Computed values

According to HSE06 on r2SCAN geometries, a Zn atom (bonded to 4 O; 3.90 Å from the defect) at interstitial H (charge -1; as a hydroxyl; nearest metals Zn at 2.7 Å, In at 2.7 Å, In at 2.8 Å, Zn at 2.8 Å and In at 3.0 Å) in amorphous In-Zn-O with In:Zn = 1:1 (remark: such values missed their lab check; a learned potential made the glass; it may ionize in a larger cell; metals trap two of the electrons, and in HSE06 such forms are almost never as stable as charge +1; includes a lasting rearrangement of the glass) has a QCC C_Q for Zn-67 of 24.3 MHz.
According to r2SCAN, a Zn atom (bonded to 4 O at 1.93 to 2.03 Å) (the higher in coupling of 2 such) in reduced-density amorphous InGaZnO4 (ρ = 5.24 g cm⁻³) (quenched structure 5, no defects) (remark: such values missed their lab check; a learned potential made the glass) has a QCC C_Q for Zn-67 of 29.0 MHz and a quadrupolar asymmetry of 0.40.
According to HSE06 on r2SCAN geometries, a Zn atom (bonded to 4 O; 3.56 Å from the defect) at an O vacancy holding one H (charge +1; as H on metal; the missing O was bonded to 1 In, 1 Ga and 2 Zn; nearest metals Zn at 1.9 Å, In at 2.0 Å, Ga at 2.9 Å, Zn at 3.5 Å and Zn at 3.6 Å) in a-In–Ga–Zn–O with cation ratio In:Ga:Zn = 5:1:6 (remark: such values missed their lab check; a learned potential made the glass; includes a lasting rearrangement of the glass) has a QCC C_Q for Zn-67 of 34.1 MHz.
According to r2SCAN, a Zn atom (bonded to 4 O; 3.22 Å from the defect) at an O vacancy (charge 0; the missing O was bonded to 1 Ga and 2 Zn; nearest metals Ga at 1.6 Å, Zn at 1.6 Å, Zn at 1.7 Å, Zn at 3.2 Å and Ga at 3.3 Å) in amorphous Ga-Zn-O with Ga:Zn = 1:5 (remark: such values missed their lab check; a learned potential made the glass) has a QCC C_Q for Zn-67 of 28.0 MHz and a quadrupolar asymmetry of 0.46.
At the HSE06 on r2SCAN geometries level, a Zn atom (bonded to 4 O at 1.89 to 2.16 Å) in a-In–Ga–Zn–O with cation ratio In:Ga:Zn = 2:1:1 (quenched structure 2, no defects) (remark: such values missed their lab check; a learned potential made the glass) shows a QCC C_Q for Zn-67 of 32.0 MHz.
According to LAK on r2SCAN geometries, a Zn atom (bonded to 5 O; 3.53 Å from the defect) at an O vacancy (charge 0; the missing O was bonded to 1 In, 1 Ga and 2 Zn; nearest metals Zn at 1.7 Å, In at 1.7 Å, Ga at 2.0 Å, Zn at 2.4 Å and Zn at 3.5 Å) in a-In–Ga–Zn–O with cation ratio In:Ga:Zn = 2:1:3 (remark: such values missed their lab check; a learned potential made the glass; it may ionize in a larger cell; includes a lasting rearrangement of the glass; the sign means little, as η is near 1) has a QCC C_Q for Zn-67 of -11.1 MHz.
According to HSE06 on r2SCAN geometries, a Zn atom (bonded to 3 O; to 4 O without the defect; 1.61 Å from the defect) at an O vacancy (charge 0; the missing O was bonded to 2 In and 1 Zn; nearest metals Zn at 1.6 Å, In at 1.9 Å, In at 2.3 Å, Zn at 2.7 Å and Zn at 3.1 Å) in amorphous In-Zn-O with In:Zn = 1:3 (remark: such values missed their lab check; a learned potential made the glass; it may ionize in a larger cell) has a QCC C_Q for Zn-67 of -21.9 MHz.
According to HSE06 on r2SCAN geometries, a Zn atom (bonded to 3 O at 1.84 to 1.95 Å) in amorphous In-Ga-Zn oxide (In:Ga:Zn = 5:1:3) (defect-free, quenched sample 1) (remark: such values missed their lab check; a learned potential made the glass) has a QCC C_Q for Zn-67 of 54.6 MHz.